formula & space group & theory & mean electron effective mass [electron masses] \\
\hline
InGaS2 & Pmn21 & PBEsol+D3(BJ) & 0.26 \\